We ran rev-vdW-DF2 on Sn2S3O12 (space group R-3) (-3% biaxial strain in the (0001) plane) and found that its εzz (z normal to the (0001) plane) is 9.663 %.
We ran PBE on WMo7N8 (space group No. 156) (biaxially strained by -4.5% in the (0001) plane) and found that its εzz (z normal to the (0001) plane) is 3.192 %.
When CaAgAs (space group No. 189) (biaxially strained by +0.8% in the (0001) plane) is calculated with PBE, the εzz (z normal to the (0001) plane) is -0.550 %.
When InGaP2 (space group No. 156) (biaxially strained by -1.2% in the (0001) plane) is calculated with PBEsol, the εzz (z normal to the (0001) plane) is 0.570 %.
When CePtIn (space group No. 189) (biaxially strained by +0.5% in the (0001) plane) is calculated with LDA, the εzz (z normal to the (0001) plane) is -0.679 %.
When InGaSe2 (space group No. 187) (biaxially strained by -1.6% in the (0001) plane) is calculated with r2SCAN+D3(BJ), the εzz (z normal to the (0001) plane) is 0.811 %.
When SrAg2ZrSn2 (space group No. 160) (biaxially strained by -0.8% in the (0001) plane) is calculated with PBEsol, the εzz (z normal to the (0001) plane) is 0.851 %.
We ran LDA on 4H-SiC (space group No. 186) (biaxially strained by +1.5% in the (0001) plane) and found that its εzz (z normal to the (0001) plane) is -0.305 %.
We ran PBE on BiFe2AlO6 (space group No. 146) (biaxially strained by -3% in the (0001) plane) and found that its εzz (z normal to the (0001) plane) is 3.510 %.
We ran rev-vdW-DF2 on Mn2P2S3Se3 (space group No. 146) (biaxially strained by +3% in the (0001) plane) and found that its εzz (z normal to the (0001) plane) is -1.638 %.
When GeBiSbTe4 (space group R3m) (+0.8% biaxial strain in the (0001) plane) is calculated with rVV10, the εzz (z normal to the (0001) plane) is -0.882 %.
When Ge4SnSiN8 (space group R3m) (+1% biaxial strain in the (0001) plane) is calculated with PBEsol, the εzz (z normal to the (0001) plane) is -0.372 %.
When Ge2Ga2Te5 (space group No. 164) (biaxially strained by -1.6% in the (0001) plane) is calculated with rev-vdW-DF2, the εzz (z normal to the (0001) plane) is 1.724 %.
When NiAs-type TiAs (space group No. 194) (biaxially strained by +1.6% in the (0001) plane) is calculated with PBEsol, the εzz (z normal to the (0001) plane) is -1.526 %.
We ran r2SCAN+D3(BJ) on VSnS2Se2 (space group P3m1) (-1.6% biaxial strain in the (0001) plane) and found that its εzz (z normal to the (0001) plane) is 1.120 %.
When WVSeTe3 (space group No. 156) (biaxially strained by +1.2% in the (0001) plane) is calculated with rev-vdW-DF2, the εzz (z normal to the (0001) plane) is -0.629 %.
We ran PBEsol on MgZn4S4Se (space group No. 160) (biaxially strained by -1.2% in the (0001) plane) and found that its εzz (z normal to the (0001) plane) is 0.821 %.
We ran PBE on MgScAlO4 (space group R3m) (+1.5% biaxial strain in the (0001) plane) and found that its εzz (z normal to the (0001) plane) is -1.274 %.
When SnGe2N4 (space group R3m) (+1.6% biaxial strain in the (0001) plane) is calculated with PBE, the εzz (z normal to the (0001) plane) is -0.614 %.
When RuCoNi2Al4 (space group No. 166) (biaxially strained by +0.8% in the (0001) plane) is calculated with PBE, the εzz (z normal to the (0001) plane) is -0.418 %.
When Au3Ag4In5 (space group No. 156) (biaxially strained by +0.5% in the (0001) plane) is calculated with PBE+D3(BJ), the εzz (z normal to the (0001) plane) is -0.639 %.
We ran PBEsol on Sn5SeTe4 (space group No. 166) (biaxially strained by -0.5% in the (0001) plane) and found that its εzz (z normal to the (0001) plane) is 0.526 %.
We ran PBE+D3(BJ) on Janus SnSSe (space group No. 156) (biaxially strained by -1% in the (0001) plane) and found that its εzz (z normal to the (0001) plane) is 0.925 %.
We ran PBE on Al2NP (space group R3m) (-0.75% biaxial strain in the (0001) plane) and found that its εzz (z normal to the (0001) plane) is 0.345 %.